Computed values

Q: What does r²SCAN give for Hf9Re4Fe (space group P63/mmc)?
A: The energy released on F2 uptake is 10.10 eV per molecule and the F2 mass uptake (step 1) is 20.5 %.

Task: estimate the r²SCAN result for argentic fluoride (AgF2) (space group Cmce) (species: F2).
Answer: energy released on F2 uptake 1.48 eV per molecule and F2 mass uptake (step 1) 6.5 %

Q: What does r²SCAN give for ZrMoGe (space group Pnma)?
A: The energy released on F2 uptake is 9.29 eV per molecule and the F2 mass uptake (step 1) is 29.3 %.